Computed values

PO adsorbed on the Al-terminated (110) surface of γ-TiAl by RPBE//rev-vdW-DF2 (remark: the same calculation in rev-vdW-DF2 missed its lab check) -> formation energy relative to H2O(g), PH3(g) and H2(g) -0.67 eV